At the GGA-PBEsol level, BaCaTi2O6 (Fm-3m) (+0.75% biaxial strain in the (111) plane) shows a cell volume per atom of 12.1 Å^3/atom.

According to GGA-PBEsol, CdHg$_{2}$Zn$_{2}$Te$_{5}$ (Imm2) (under uniaxial strain of +2.25% in the [100] direction, other dimensions fixed) has an average nearest-neighbor distance of 2.743 Å, a d$_{min}$(Zn–first shell) of 2.667 Å and a maximum first-shell Zn–neighbour separation r$_{max}$ of 2.692 Å.

According to SevenNet-l3i5 (machine-learned potential), NbTaCSi (R3m) has a Hill shear modulus of 81.20 GPa, a Hill-averaged Young's modulus of 211.5 GPa, a C$_{11}$ of 264.9 GPa, a C$_{12}$ of 100.3 GPa, a C$_{13}$ of 153.4 GPa and a C$_{33}$ of 277.4 GPa.

At the MACE-MPA-0 (machine-learned potential) level, Mo$_{3}$CrN$_{4}$ (P$\bar{3}$m1) (remark: without LO-TO splitting) shows a maximum zone-center phonon frequency (no LO-TO splitting) of 625 cm⁻¹.

At the LDA level, Cd$_{2}$Hg$_{2}$ZnS$_{5}$ (Imm2) shows an enthalpy of formation of -0.59 eV per atom.

According to PET-OMAD-S (machine-learned potential), SnWO5 (Pmn21) has a cell volume per atom of 14.1 Å^3/atom.

According to SevenNet-l3i5 (machine-learned potential), In$_{2}$PF (P4/nmm) has a C$_{44}$ of 3.85 GPa.

At the PET-OMAD-S (machine-learned potential) level, ZrTi$_{4}$Nb$_{3}$N$_{8}$ (R3m) shows a cell volume per atom of 10.1 Å^3/atom.

According to r²SCAN, Ga$_{3}$AlN$_{3}$Sb (Pmm2) has a cell volume per atom of 15.8 Å^3/atom.

At the PET-OMat-S (machine-learned potential) level, SrCaAl$_{2}$O$_{6}$ (P4/mmm) (at 3 gigapascals) shows a cell volume per atom of 10.7 Å^3/atom.

At the GGA-PBE level, ordered Sn$_{0.5}$Ge$_{0.25}$Si$_{0.25}$ (Pmm2) (-1% (001) biaxial strain) (remark: without LO-TO splitting) shows a maximum zone-center phonon frequency (no LO-TO splitting) of 334 cm⁻¹.

According to rigid-ion Morse (force field), Mg$_{2}$SnSiO$_{6}$ (R3) has a bulk elastic modulus of 163 GPa.

According to GGA-PBE, DyNi₂Ge (Pnma, #62) has a cell volume per atom of 15.9 Å^3/atom.

According to optB88-vdW, GeSiCSn (P3m1) has an electronic density of states near the Fermi level (within about 0.2 eV) of 0.180 states/eV per atom.

At the GGA-PBEsol level, Rb2PbCdCl6 (P4/mmm) shows an enthalpy of formation of -1.48 eV per atom.

At the GGA-PBEsol level, ScIn3Al2N6 (Cm) (+3.6% shear strain between [100] and [010]) shows a theoretical band gap E$_{g}$ of 1.11 eV.

According to GGA-PBEsol, Ga$_{2}$AlN$_{3}$ (I$\bar{4}$m2) has a static relative permittivity of 9.7.

According to GGA-PBEsol, NiCu$_{8}$Sb$_{3}$ (I$\bar{4}$m2) has a cell volume per atom of 14.0 Å^3/atom.

At the MACE-MPA-0 (machine-learned potential) level, strontium aluminum niobate (Sr$_{2}$AlNbO$_{6}$) (P4/mmm) shows a cell volume per atom of 12.5 Å^3/atom.

According to r2SCAN+rVV10, TiAg (P4/nmm) (on the lattice of TiCu) has an electronic density of states near the Fermi level (within about 0.2 eV) of 0.434 states/eV per atom and an average electron speed at the Fermi level of 4.957 10⁵ m/s.

According to PET-OMat-S (machine-learned potential), rock salt scandium arsenide (Fm$\bar{3}$m) (+1% (001) biaxial strain) (remark: without LO-TO splitting) has a maximum zone-center phonon frequency (no LO-TO splitting) of 224 cm⁻¹.

At the r²SCAN level, TiW (P3m1) shows a theoretical band gap E$_{g}$ of 0.00 eV.

At the LDA level, CdSnGe2O4 (I4mm) shows a lowest ω$_{opt}$(Γ) (< 0 if imaginary) of 48.39 cm⁻¹.

According to GGA-PBE, LaRbS₂ (R3̄m) (uniaxial strain ε = +1.6% along [0001]) has a harmonic mean of the directional hole effective masses of 0.788 m0.